WMoS4 (Pmmn, #59), 2D sheet, N = 2 layers / PBE / valence band maximum below the vacuum level: 5.25 eV